Simulation summary

| crystal | case | method | remark | ⁸⁹Y Fermi contact coupling a_iso [MHz] | ⁸⁹Y dipolar hyperfine coupling constant T (A∥ = A_iso + 2T) [MHz] |
|---|---|---|---|---|---|
| cubic yttrium(III) oxide | Bi on the Y site, charge +1, spin 1/2, on the Y site with 6 O at a mean 2.28 Å, about S6 symmetry, nucleus: Y with 6 O at 2.22 to 2.37 Å, 3.55 Å from the atom with the most spin, mean of 6 alike | DD-PBE0 on HSE06 geometries | this charge is never the stable one; the isotropic part lacks core polarization | 0.63 | -0.10 |